Calculated properties

Within r²SCAN, Cu1 Mg3 Pd2 [Cmmm] is found to have an average Bader volume of Mg of 5.6 Å^3, an average Bader volume of Pd of 27.0 Å^3 and an average Bader volume of Cu of 22.7 Å^3. Within r²SCAN, As2 Co4 Mg1 [P4₂/mnm] is found to have a spontaneous magnetization of 0.62 T and a spin polarisation at the Fermi level of -10 %. CuAuIn2 [Amm2] was studied in r²SCAN, where its main component Vzz of the EFG tensor at Cu equals 3.59 ×10²¹ V/m², its EFG asymmetry parameter η at the Cu site equals 0.04, its unsigned quadrupole coupling constant (QCC) of Cu equals 19.1 MHz and its frequency of the uppermost Cu NQR line equals 9.55 MHz. B2 Ba1 O6 Sc1 [R3̄] was studied in r²SCAN, where its d ln M/d ln V equals 0.13 and its incompressibility K equals 75.7 GPa.